Calculations on the reaction Rh(C2H5)F3* → Rh(C2H5)F2* + F* on Al/Rh-terminated RhAl(110) with r2SCAN+rVV10//rev-vdW-DF2 (remark: the same calculation in rev-vdW-DF2 missed its lab check) yield an activation barrier from the adsorbed reactant of 0.43 eV.
Calculations on surface-bound CH on the (111) facet of molybdenum (slab cell with a surface area of 1.2 nm²) with rev-vdW-DF2 (remark: the surface itself rearranges; at best metastable in rev-vdW-DF2; lies above a mixture of thinner and denser layers in rev-vdW-DF2) yield a mean formation energy per adsorbate (9.2 per nm², against CH4(g) and H2(g)) of 0.77 eV.
Calculations on an O atom (neighbours Ga at 1.92 Å (which has 5 O), In at 2.11 Å (6 O), In at 2.14 Å (6 O), In at 2.63 Å (6 O); 2.02 Å from the defect) at an O vacancy (charge +1; the missing O was bonded to 3 In and 1 Ga; nearest metals Ga at 1.7 Å, In at 1.9 Å, In at 2.4 Å, In at 3.2 Å and Ga at 3.4 Å) in amorphous In-Ga oxide (In:Ga = 3:1) with HSE06 on r2SCAN geometries (remark: a learned potential made the glass; it may ionize in a larger cell; this form is never the stable one in HSE06) yield a net s spin on the atom (in its PAW sphere) of 0.005 electrons and a net p spin on the atom (in its PAW sphere) of 0.035 electrons.
With HSE, we obtain for interstitial H near the a-HfO2/a-SiO2 interface (site in a-SiO2 at 4.0 Å from interface no. 2, bound to 1 O in the +1 state and to 1 Si in the -1 state) (remark: one site in one model; this method missed its lab check) an isotropic H-1 hyperfine coupling of the atom with the most spin (charge state 0) of 1452.0 MHz.
With DD-RSH-CAM + a hydrogenic model with r2SCAN's band mass, we obtain for a Cu interstitial defect in α-GeTe in #160 (remark: a lower state may be missing; spin-orbit coupling matters here, and is left out; less sure for a partly filled d or f shell; this method missed its lab check) a transition level above valence band (+1/0) of 0.55 eV and a transition level below conduction band (+1/0) of 0.00 eV.
Calculations on a Pt interstitial defect in β-Si3N4 (total magnetic moment 1 μB for q = -1 and 0 μB for q = -2) with HSE (remark: one charge is never the lowest (negative U); such values missed their lab check) yield a relaxation energy (charge -1, from the geometry of charge -2) of 0.87 eV, a Huang Rhys factor (charge -1, from the geometry of charge -2) of 15, an effective phonon energy (charge -1, along the -1/-2 configuration coordinate) of 51 meV, a relaxation energy (charge -2, from the geometry of charge -1) of 0.92 eV, a Huang Rhys factor (charge -2, from the geometry of charge -1) of 15 and an effective phonon energy (charge -2, along the -1/-2 configuration coordinate) of 55 meV.
Calculations on Al substituting for Ru at the Σ3 (111)[1-10] symmetric tilt grain boundary in CsCl-type RuAl (6.49 solute atoms per nm²) with PBEsol + Landauer transport (remark: the same calculation in r2SCAN missed its lab check on pure metals' clean boundaries; may not be converged) yield a specific resistance added to the clean boundary's of 1.02 fΩ m², a specific resistance of 2.52 fΩ m², a mean electron reflection probability of 77.7 % and a Landauer conductance per area of 0.3086 ×10¹⁵ S/m².
With scalar-relativistic PBE0, we obtain for an isolated neutral Ar–K atom pair (energies in the center-of-mass system, classical scattering by the repulsive branch of the lowest state identified) (remark: not checked against measurements) a momentum-transfer cross section (at 100 eV) of 3.79 Å², a momentum-transfer cross section (at 300 eV) of 2.07 Å², a momentum-transfer cross section (at 1000 eV) of 0.917 Å² and a momentum-transfer cross section (at 3000 eV) of 0.395 Å².
Calculations on polar orthorhombic (Pca21) Hf0.5Zr0.5O2 with Lu on 6.25% of the cation sites and compensating vacancies on 1.56% of the O sites ((001) thin film under 0% epitaxial strain, equal biaxial, one Hf15Zr15Lu2O63 SQS supercell, single-domain, Cartesian 1 along the longest lattice vector of the polar cell, 3 along +P with fluorite as the zero of polarization) with DFT-LDA (remark: not checked against measurements) yield a piezoelectric constant d33,f of a clamped film (along its normal) of -3.76 pm/V.
With RPBE on rescaled rev-vdW-DF2 geometries, we obtain for C out-diffusion at Si-terminated TaSi2(10-12) (C_sub → C_ads at 1.0 atoms nm⁻², minimum-energy sites, subsurface site taken within the first 2.15 Å) (remark: not checked against measurements) an overall barrier (without zero-point energy) of 0.52 eV.
With r²SCAN, we obtain for a Ga atom (bonded to 4 O; 3.80 Å from the defect) at an O vacancy (charge +2; the missing O was bonded to 1 In, 2 Ga and 1 Zn; nearest metals Ga at 2.1 Å, Ga at 2.2 Å, In at 2.5 Å, Zn at 2.8 Å and Ga at 3.7 Å) in underdense amorphous InGaZnO4 of density 5.53 g/cm³ (remark: such values missed their lab check; a learned potential made the glass) a quadrupole coupling C_Q of ⁷¹Ga of -20.5 MHz and a field-gradient asymmetry η of 0.87.
With LAK with a full core hole on r2SCAN geometries, we obtain for an O atom (neighbours Zn at 1.96 Å (which has 4 O), In at 2.04 Å (5 O), In at 2.15 Å (5 O), In at 2.41 Å (6 O)) in non-crystalline In–Ga–Zn oxide with [In]:[Ga]:[Zn] = 5:1:3 (quenched, defect-free, sample ID 4, 1 eV broadening applied, energy calibrant: measured ZnO peak) (remark: such values missed their lab check; a learned potential made the glass) an onset of the O K-edge absorption (where the cross-section reaches 0.25 Mb) of 531.08 eV, a centroid of the O K-edge absorption (over 528 to 548 eV) of 538.26 eV, a peak energy of the O K-edge absorption (1st of 2 peaks) of 534.1 eV and a peak energy of the O K-edge absorption (2nd of 2 peaks) of 539.8 eV.
Calculations on one oxygen atom incorporated on the nickel sublattice of NiSi at 0.3 Å below the Ni/Si-terminated (111) face (b < a < c setting, O relaxes off-site) with RPBE on rescaled rev-vdW-DF2 geometries (remark: the same calculation in rev-vdW-DF2 missed its lab check on pure metals) yield a substitution energy (O taken from gaseous H2O minus H2, Ni returned to ferromagnetic solid Ni) of 0.52 eV.
Calculations on an added F atom (bonded to 1 Ga at 1.90 Å and 1 In at 2.19 Å with an angle of 115°; 1.3 Å into the amorphous InGaZnO4 from the interface) at an O vacancy with added F (charge +1; 1.3 Å into the amorphous InGaZnO4 from the interface) in a stack of non-crystalline SiO2 layer over a non-crystalline InGaZnO4 underlayer with HSE (remark: one small model of the interface; includes a wider rearrangement of the stack) yield an intrinsic-atomic-orbital (IAO) charge of F (ground state) of -0.52 e.
With r²SCAN, we obtain for interstitial K in amorphous Zn2SiO4 (E_F − E_VBM = E_g/2) (remark: not checked against measurements; a learned potential made the glass) a most stable charge state of 1 e.
Calculations on a loss peak (mostly the symmetric C-H stretch of CH3 bonded to N) in the infrared difference spectrum (after less before, reacting groups only, field normal to the surface, 20 cm-1 line width) of the step O-H* + O-SiMe2(NMe2)* → (O)2SiMe2* + HNMe2 (earlier: SiMe2(NMe2)2 binds at O-H and loses NMe2 as HNMe2) on a-SiO2 (4.1 OH/nm²) (1.5 nm² per periodic cell) with r2SCAN+rVV10 (remark: such values missed their lab check in r2SCAN+rVV10; one small patch, and a learned potential made the glass; the product may have lower forms) yield a harmonic wavenumber of 2962 cm-1.
With HSE06 on r2SCAN+rVV10 geometries, we obtain for wurtzite-structure AlN containing 16.7 at.% magnesium and 16.7 at.% titanium relative to total cations ((0001) layer biaxially strained by -3%, one Al32Mg8Ti8N48 quasirandom cell, no configurational averaging) (remark: this method missed its lab check) a calculated band gap (counting any defect levels) of 2.61 eV.
With a collision-limit estimate on PBE0-D3(BJ), we obtain for the gas-phase reaction GaH3(NH3) → GaH3 + NH3 (remark: not checked against measurements) a log10 of an upper bound on the high-pressure rate constant in s⁻¹ (200 °C) of 7.2, a log10 of an upper bound on the high-pressure rate constant in s⁻¹ (300 °C) of 8.8 and a log10 of an upper bound on the high-pressure rate constant in s⁻¹ (400 °C) of 9.9.
With r²SCAN, we obtain for polar orthorhombic (Pca21) Hf0.5Zr0.5O2 with Te on 6.25% of the cation sites (stress-free, one quasi-random Hf15Zr15Te2O64 cell, uniform polarization reversal through the tetragonal structure) (remark: not checked against measurements) a switching barrier of 76.0 meV per formula unit, an energy of the reversed state relative to the start, with the dopants left in place of 3.3 meV per formula unit and a spontaneous polarization (half the charge switched along c) of 48.0 μC/cm².
Calculations on electron attachment to an isolated ZrF(OH)3 molecule with dissociation into neutral ZrF(OH)2 and the OH⁻ anion with B2GP-PLYP-D3(BJ)//ωB97X-D3(BJ) (remark: not checked against measurements) yield a thermochemical threshold energy at 0 K of 3.72 eV.
With ωB97X-D3(BJ), we obtain for gaseous MoCl3(OEt) (name: trichloro(ethoxo)molybdenum) a Hirshfeld charge on the Mo atom of 0.67 e, a least positive Hirshfeld charge on one Cl atom of -0.20 e, a most positive Hirshfeld charge on one Cl atom of -0.19 e, a Hirshfeld charge on the ethoxo ligand of -0.08 e, a Hirshfeld spin population on the Mo atom of 1.54 and a lowest Hirshfeld spin population on one Cl atom of 0.11.
With ωB97X-D3(BJ), we obtain for gaseous Hf(OMe)2⁺ (doublet, cation of: dimethoxohafnium) a Hf-O distance (center to ligand) of 1.844 Å and a O-Hf-O angle of 113 degrees.
With rev-vdW-DF2, we obtain for an ordered monolayer of the amine C18H39N (R-NH2 → RNH2*, R = octadecyl) on clean Co(0001) single-crystal surface (2-molecule cell, 5.44 molecules/nm²) (remark: not checked against measurements; uncertain by about 0.2 μB) a change in the ferromagnetic slab's spin moment on coating of -0.2 μB per molecule.
With HSE, we obtain for Y at the Si position in sinoite (Si2ON2) (remark: not checked against measurements) a zero phonon line (electron capture at charge 0) of 5.58 eV, a relaxation energy (electron capture at charge 0) of 1.43 eV, a mean phonon energy (electron capture at charge 0) of 79 meV, a classical barrier to nonradiative capture (electron capture at charge 0) of 3.02 eV, an emission peak if radiative (electron capture at charge 0) of 4.15 eV and an emission width at 300 K (electron capture at charge 0) of 0.83 eV.